First-principles data

Calculations on [WCl(OH)₃(H₂O)₂](aq) (octahedral, triplet) with B3LYP-D4/C-PCM with 12 explicit outer waters yield a mean bond length from W to Cl of 2.432 Å, a mean bond length from W to hydroxide of 1.977 Å, a mean bond length from W to water of 2.200 Å, a number of hydrogen bonds donated to the outer waters of 5 and a number of hydrogen bonds accepted from the outer waters of 4.